Crystal; Space group; Case; experimental value; Theory; Result
hexagonal TaSi2; -; -; linear thermal expansion coefficient = 8.8 10⁻⁶/K (298 K); r²SCAN; "orientationally averaged coefficient of linear thermal expansion αL at 300 K from fully quasiharmonic r²SCAN calculations 7.2 ppm/°C; proportion of the positive part of the thermal expansion coefficient α at 300 K cancelled by phonons with Grüneisen parameter γ < 0, from the r2SCAN functional 0.00 %"
Sn2CdHgCs4; C2/m, #12; -; -; r2SCAN+rVV10; magnetic moment per atom 0.00 μB/atom
MoZnO2; P42/mmc, #131; -; -; r2SCAN+U; "largest atomic magnetic moment 2.04 μ_B; saturation magnetization 0.00 T; lowest energy among non-FM spin configurations, referenced to FM -433 meV per magnetic atom"
SnAl2MgP4; I-4, #82; temperature: 300, grain: 20; -; r²SCAN; κL along c at 300 K (r2SCAN-BTE) 22.36 W/(m·K)
NbO2; Pbcn, #60; -; -; r2SCAN+rVV10; polarised reflectance contrast ΔR at 1550 nm 19 points
Ga3Lu; P63/mmc, #194; -; -; r²SCAN; "ρel-ph (T = 300 K, lowest-resistivity direction) 11.43 μΩ-cm; electrical resistivity anisotropy ratio (max/min) 2.35; ρph(77 K) from Ziman's formula with r2SCAN 3.42 μΩ-cm; r2SCAN phonon-limited TCR at 300 K 0.351 % per K; Drude momentum relaxation time at T = 300 K calculated with r²SCAN 10.7 fs; r2SCAN plasma frequency 4.96 eV"
Li3B4C4; P2/m; -; -; linear response in r2SCAN; EPC constant λ 0.85
Nb2TiTe6; C2/m, #12; -; -; vdW-DF-cx; "ρ_calc 7.21 g/cm3; E_hull (compound itself excluded from the hull) 25 meV atom⁻¹; Fermi-level density of states 0.65 per eV per atom"